First-principles data

- hexagonal SiC (4H, P6₃mc) with 3.0×10²¹ V atoms/cm³ occupying 6.25% of the Si positions, periodic array of neutral dopants, site beside 4 C (quasi-cubic), at the undoped r2SCAN lattice, no spin-orbit coupling: LAK on r²SCAN geometries (remark: not checked against measurements) mean energy of the second-lowest majority-spin V d level in the conduction band above the valence band edge 4.99 eV, lower edge of the second-lowest majority-spin V d resonance in the conduction band relative to the valence band maximum 4.19 eV, E_top(second-lowest V d level, majority spin, in CB) − E_VBM 5.77 eV, filling fraction of the second-lowest V d level in the conduction band for the majority spin 0.0 %, share on V of the second-lowest majority-spin V d level in the conduction band 31 %